Simulation summary

Zr3Si5C8 in P3m1, +2% uniaxial strain along [0001]
functional: SevenNet-l3i5 (machine-learned potential)
strain energy per atom: 3.709 meV/atom
σ (uniaxial, tension positive): 4.632 GPa

monoclinic zinc germanium nitride (ZnGeN<sub>2</sub>) in P2<sub>1</sub>/c, biaxial ε<sub>∥</sub> = -1.5%, (001) plane
functional: GGA-PBEsol
strain energy per atom: 5.218 meV/atom
average in-plane stress (σ<sub>xx</sub> + σ<sub>yy</sub>)/2 (tensile > 0): -4.310 GPa

zinc-blende beryllium sulfide in F-43m, uniaxial strain ε = +1.5% along [001]
functional: r²SCAN
strain energy per atom: 1.257 meV/atom
σ (uniaxial, tension positive): 1.940 GPa

tetragonal Si<sub>3</sub>GeSn<sub>2</sub> in I-4m2, [001], [110] shear strain component = +4.5%
functional: MACE-MPA-0 (machine-learned potential)
strain energy per atom: 5.597 meV/atom
shear component of the stress tensor: 1.560 GPa

monoclinic IrPd<sub>2</sub>Au<sub>3</sub> in C2/m, biaxially strained by -2.4% in the (100) plane, cell otherwise fixed
functional: PET-OMAD-S (machine-learned potential)
strain energy per atom: 27.56 meV/atom
average in-plane stress (σ<sub>xx</sub> + σ<sub>yy</sub>)/2 (tensile > 0): -12.75 GPa

orthorhombic CdZn<sub>6</sub>O<sub>7</sub> in Imm2, biaxial ε<sub>∥</sub> = +1.6%, (010) plane
functional: GGA-PBEsol
strain energy per atom: 3.605 meV/atom
average in-plane stress (σ<sub>xx</sub> + σ<sub>yy</sub>)/2 (tensile > 0): 3.082 GPa

monoclinic InGa<sub>2</sub>N<sub>3</sub> in Cm, biaxial ε<sub>∥</sub> = +3%, (001) plane
functional: PET-OMat-S (machine-learned potential)
strain energy per atom: 21.57 meV/atom
average in-plane stress (σ<sub>xx</sub> + σ<sub>yy</sub>)/2 (tensile > 0): 8.345 GPa

monoclinic TaNbO<sub>5</sub> in Cm, [100], [010] shear strain component = +4.5%
functional: SevenNet-0 (machine-learned potential)
strain energy per atom: 1.954 meV/atom
shear component of the stress tensor: 0.986 GPa

IrSn4 in Ccce, +1.5% biaxial strain in the (001) plane, other dimensions held
functional: GGA-PBEsol
remark: doubtful
strain energy per atom: 5.801 meV/atom

anhydrite (CaSO4) in Cmcm, -2.4% biaxial strain in the (001) plane, other dimensions held
functional: PET-OMat-S (machine-learned potential)
strain energy per atom: 7.924 meV/atom
average in-plane stress (σ<sub>xx</sub> + σ<sub>yy</sub>)/2 (tensile > 0): -4.337 GPa

monoclinic CrTi<sub>2</sub>VC<sub>4</sub> in C2/m, biaxially strained by +1.6% in the (100) plane, cell otherwise fixed
functional: GFN1-xTB (tight binding)
strain energy per atom: 9.330 meV/atom
average in-plane stress (σ<sub>xx</sub> + σ<sub>yy</sub>)/2 (tensile > 0): 9.156 GPa

rhombohedral B<sub>2</sub>CS in R3m, biaxial ε<sub>∥</sub> = +2.4%, (11-20) plane
functional: GGA-PBEsol
strain energy per atom: 11.01 meV/atom
average in-plane stress (σ<sub>xx</sub> + σ<sub>yy</sub>)/2 (tensile > 0): 7.867 GPa

rhombohedral Na<sub>2</sub>TaNbO<sub>6</sub> in R3, biaxially strained by +3% in the (0001) plane, cell otherwise fixed
functional: GGA-PBE
strain energy per atom: 16.67 meV/atom
average in-plane stress (σ<sub>xx</sub> + σ<sub>yy</sub>)/2 (tensile > 0): 6.612 GPa

tetragonal ZrTa<sub>7</sub>C<sub>8</sub> in I4/mmm, biaxially strained by +2.4% in the (001) plane, cell otherwise fixed
functional: MACE-MPA-0 (machine-learned potential)
strain energy per atom: 34.28 meV/atom
average in-plane stress (σ<sub>xx</sub> + σ<sub>yy</sub>)/2 (tensile > 0): 18.87 GPa

orthorhombic ordered Sn<sub>0.5</sub>Si<sub>0.5</sub>O<sub>2</sub> in Cmmm, [100], [001] shear strain component = +5.4%
functional: GGA-PBE
strain energy per atom: 18.26 meV/atom
shear component of the stress tensor: 10.60 GPa

Al6P2As3Sb in Cm, +1.6% uniaxial strain along [001]
functional: GFN1-xTB (tight binding)
strain energy per atom: 2.070 meV/atom
σ (uniaxial, tension positive): 1.880 GPa

double perovskite Sr<sub>2</sub>AlSbO<sub>6</sub>, +2.25% axial strain along [110] at fixed cross-section
functional: PET-OMat-S (machine-learned potential)
strain energy per atom: 5.488 meV/atom
σ (uniaxial, tension positive): 6.294 GPa

monoclinic HfSnS<sub>2</sub>Se<sub>2</sub> in P2/m, biaxial ε<sub>∥</sub> = -0.5%, (100) plane
functional: RPBE
remark: doubtful: it includes the strain energy of another functional's geometry
strain energy per atom: 3.328 meV/atom

CaF2-type nickel disilicide, -2.4% axial strain along [001] at fixed cross-section
functional: GFN1-xTB (tight binding)
strain energy per atom: 2.674 meV/atom
σ (uniaxial, tension positive): -2.709 GPa

Li2SiO3 in Cmc21, -2.4% biaxial strain in the (100) plane
functional: rigid-ion Morse (force field)
strain energy per atom: 5.393 meV/atom
average in-plane stress (σ<sub>xx</sub> + σ<sub>yy</sub>)/2 (tensile > 0): -3.615 GPa

tetragonal Cu<sub>4</sub>CdZnSn<sub>2</sub>S<sub>8</sub> in P-42m, biaxial ε<sub>∥</sub> = +0.5%, (001) plane
functional: GGA-PBEsol
strain energy per atom: 0.212 meV/atom
average in-plane stress (σ<sub>xx</sub> + σ<sub>yy</sub>)/2 (tensile > 0): 0.389 GPa

orthorhombic ZrGe<sub>2</sub>SiO<sub>8</sub> in Cmmm, biaxial ε<sub>∥</sub> = -0.8%, (001) plane
functional: rigid-ion Morse (force field)
strain energy per atom: 2.134 meV/atom
average in-plane stress (σ<sub>xx</sub> + σ<sub>yy</sub>)/2 (tensile > 0): -4.351 GPa

monoclinic AgCu<sub>5</sub>Sn<sub>2</sub> in Pm, uniaxial strain ε = -1.5% along [100]
functional: PET-OMAD-S (machine-learned potential)
strain energy per atom: 0.747 meV/atom
σ (uniaxial, tension positive): -1.118 GPa

trigonal sulfur (S) in P3<sub>1</sub>21, biaxial ε<sub>∥</sub> = +2.4%, (11-20) plane
functional: PBE+D3(BJ)
strain energy per atom: 5.687 meV/atom
average in-plane stress (σ<sub>xx</sub> + σ<sub>yy</sub>)/2 (tensile > 0): 1.621 GPa